According to PBEsol, Cu diffusion along the symmetrical [1-10] tilt boundary (Σ = 3, (111) boundary plane) in face-centred cubic Ir (remark: the same calculation in r2SCAN missed its lab check) has a segregation energy from its most stable site in bulk Ir (negative if bound) of -0.22 eV.